According to r2SCAN, Li substituted at the Ti position in non-crystalline Ti38B25N37 (mean value over the sites sampled) (remark: a learned potential made the glass) has a net atomic charge of Li from Bader analysis of 0.88 e, an atoms-in-molecules (AIM) volume of Li of 3.0 Å^3, a magnetic moment of Li of 0 μ_B and a nearest-neighbour distance from Li of 2.00 Å.

According to r2SCAN, Li hopping between interstitial positions in Mo2N (I41/amd) has a Q_Bader(Li), lowest-energy state of 0.79 e, a magnetic moment of Li in the lowest-energy state of 0 μ_B, a relaxation volume Ω_rel of the lowest-energy state of 10.2 Å^3, a d_min(Li-N) in the lowest-energy configuration of 1.98 Å and a d_min(Li-Mo) in the lowest-energy configuration of 2.12 Å.

According to r2SCAN, Li hopping between interstitial positions in Ta (P42/mnm) has a Q_Bader(Li), lowest-energy state of 0.76 e, a magnetic moment of Li in the lowest-energy state of 0 μ_B, a relaxation volume Ω_rel of the lowest-energy state of 10.5 Å^3 and a d_min(Li-Ta) in the lowest-energy configuration of 2.25 Å.

According to r2SCAN, Li migration by the interstitial mechanism in Nb2N (P-31m) has a Q_Bader(Li), lowest-energy state of 0.74 e, a magnetic moment of Li in the lowest-energy state of 0 μ_B, a relaxation volume Ω_rel of the lowest-energy state of 6.2 Å^3, a d_min(Li-N) in the lowest-energy configuration of 2.24 Å and a d_min(Li-Nb) in the lowest-energy configuration of 2.25 Å.

At the r2SCAN level, Li diffusing by the vacancy mechanism in IrAl (Pm-3m) (substituting for Ir, as a complex with a vacant Ir site) shows a Q_Bader(Li), lowest-energy state of 0.83 e, a magnetic moment of Li in the lowest-energy state of 0 μ_B, a relaxation volume Ω_rel of the lowest-energy state of -6.4 Å^3, a d_min(Li-Al) in the lowest-energy configuration of 2.55 Å and a d_min(Li-Ir) in the lowest-energy configuration of 2.96 Å.